| crystal | case | functional | quadrupole coupling eQVzz/h of ⁶⁹Ga [MHz] | field-gradient asymmetry η | net spin on the atom (in its Voronoi cell) [electrons] | net s spin on the atom (in its PAW sphere) [electrons] | net p spin on the atom (in its PAW sphere) [electrons] | net d spin on the atom (in its PAW sphere) [electrons] |
|---|---|---|---|---|---|---|---|---|
| alpha-gallium(III) nitride | Fe_Ga-Mg_Ga, charge -1, spin 5/2, about Cs symmetry, nucleus: Ga with 4 N at 1.94 to 1.95 Å, 3.18 Å from the atom with the most spin | HSE | -1.37 | 0.28 | 0.008 | 0.002 | 0.004 | 0.003 |